Simulation summary

| Compound | System | Functional | Remark | Result |
|---|---|---|---|---|
| a free-standing (111) film of 5 cation layers cut from rhombohedral (R3) HfO2 | indexed on a 5.1 × 5.1 × 5.1 Å cell, with 1 × (OH⁻ added on the positive face and H⁺ added on the negative face) per 44 Å² cell, faces named by its polarization as cut | LDA on r2SCAN+rVV10 geometries | not checked against measurements; the film left that phase as it relaxed, and what it became depends on the search; rough, as the bare film leaves this phase | energy of reaction of the pristine film with H2O, per charge pair formed on its faces (negative if exothermic) -2.718 eV |
| CuAu-type MgIn | - | RPBE + Boltzmann transport with electron-phonon scattering | the same calculation in r2SCAN missed its lab check | ρ_a(295 K), phonon-limited 5.71 μΩ-cm; ρ_ph along the c axis at 295 K 7.13 μΩ-cm; resistivity due to phonon scattering at T = 295 K (1/σ_avg, with σ averaged over directions) 6.11 μΩ-cm; phonon-limited electron mean free path at 295 K, calculated as ρλ divided by the phonon-limited resistivity 13.1 nm |
| normal O site near the interface of an amorphous HfO2 film on amorphous InGaZn4O7 | 3.7 Å into the amorphous HfO2 from interface 1, total charge +1, reaction: O-H → H on another O, sought towards the channel's middle | HSE06 | one path at one site in one model; may include a change elsewhere in the stack; not checked against measurements | E_TS − E_IS 0.66 eV; activation energy of the reverse reaction 0.23 eV; reaction energy 0.43 eV |
| homogeneous gas reaction in which Pt(CH2CHCH2)2 oxidatively adds NH3 to afford PtH(CH2CHCH2)2(NH2) | - | PBE0-D3(BJ)//ωB97X-D3(BJ) | the same calculation in ωB97M-V missed its lab check on activation energies | singlet TS enthalpy relative to isolated reactants (T = 298 K) 171.6 kJ/mol |